Calculated properties

r2SCAN run on TaAlSn (space group Imma) (remark: doubtful: the cell and its end members may not have kept one structure) finished: ΔE_mix vs. I4/mcm TaSn₂ and I4/mcm TaAl₂ = 22.79 meV atom⁻¹